DFT results

At the rev-vdW-DF2 level, Rh(acac)(cod) adsorbed on Rh(211) precovered with 7.3 CO per nm² (1.78 nm² cell, acac: acetylacetonate, cod: 1,5-cyclooctadiene) shows a d_min(Rh_ads-Rh_surf) of 2.73 angstrom, a minimum bond length from adsorbed-species oxygen to surface rhodium of 2.04 angstrom, a minimum bond length from adsorbed-species carbon to surface rhodium of 2.16 angstrom, a max. C-C bond length (adsorbate) of 1.54 angstrom, a longest C-O bond length in the adsorbate of 1.35 angstrom and a Rh–O bond distance in the adsorbate of 2.12 angstrom.